{"compound": "bare monoclinic HfO2(001)", "system": "ordered monolayer of the phosphonic acid C8H19O3P (R-PO(OH)2 → RPO3H* + H*, R = octyl, H* on a surface anion)", "method": "BEEF-vdW on rev-vdW-DF2 geometries", "remark": "this kind of calculation missed its lab check; at one density or more, protons moved, so the layer isn't quite the equation's product; at one density or more, includes a rearrangement of the surface", "coverage Γ with the lowest energy per adsorbed molecule (2.53 or 3.79) [molecules/nm²]": 2.53}